DFT results

SnGeBi4Te8 (space group No. 12), two-dimensional (2D) nanosheet, thickness of 2 layers; DFT-LDA; cleaving energy: 0.3 J/m^2
intermetallic Fe3Co(010) (space group No. 65), 7.9 Å thick film; DFT (PBEsol); mean NN distance: 2.386 Å; film thickness t from the outermost nuclear positions: 5.986 Å; minimum distance between any two atoms: 2.335 Å